Computed values

As measured, the interface of ZnTe with CdSe (zincblende) has a conduction band offset of 1.22 eV (in size, film, type II alignment, x-ray photoelectron spectroscopy). Calculations on F-43m ZnTe(110) on a F-43m CdSe(110) substrate with r2SCAN+rVV10 with HSE06 band edges (remark: this method missed its lab check) yield a conduction band step from CdSe to ZnTe of 1.47 eV. Calculations on F-43m CdSe(100) on F-43m GaSb(100), fit 2 with r2SCAN+rVV10 with dielectric-dependent hybrid r2SCAN band edges (remark: this method missed its lab check) yield a conduction band step from GaSb to CdSe of -0.17 eV. In the lab, the interface of Ge with AlAs shows a conduction band offset of 0.67 eV (in size, average, amorphous or crystalline Ge on AlAs and AlAs on Ge(100), photoemission). Calculations on Fd-3m Ge(110) on a F-43m AlAs(110) substrate with r2SCAN+rVV10 (remark: this method missed its lab check) yield a conduction band step from AlAs to Ge of -0.13 eV. Calculations on F-43m CdS(110) on a F-43m ZnTe(110) substrate with hybrid DFT (HSE06) (remark: this method missed its lab check) yield a conduction band step from ZnTe to CdS of -1.27 eV.